First-principles data

| formula | space group | theory | result |
|---|---|---|---|
| orthorhombic CaYGa3O7 | Cmm2 | r²SCAN | ⟨V_Bader⟩(Ca) 12.9 Å³; ⟨V_Bader⟩(Y) 13.2 Å³; ⟨V_Bader⟩(Ga) 8.8 Å³; ⟨V_Bader⟩(O) 15.2 Å³ |
| monoclinic Ca6Bi2P | P21/c | r2SCAN+rVV10 | ⟨V_Bader⟩(Ca) 19.0 Å³; ⟨V_Bader⟩(Bi) 63.2 Å³; ⟨V_Bader⟩(P) 40.0 Å³ |
| tetragonal SrAgGa2Al | I-4m2 | r²SCAN | ⟨V_Bader⟩(Sr) 19.1 Å³; ⟨V_Bader⟩(Ag) 23.3 Å³; ⟨V_Bader⟩(Ga) 24.4 Å³; ⟨V_Bader⟩(Al) 14.4 Å³ |
| triclinic C18H17NO | P-1 | r2SCAN+rVV10 | ⟨V_Bader⟩(C) 10.1 Å³; ⟨V_Bader⟩(H) 6.3 Å³; ⟨V_Bader⟩(O) 17.9 Å³; ⟨V_Bader⟩(N) 11.2 Å³ |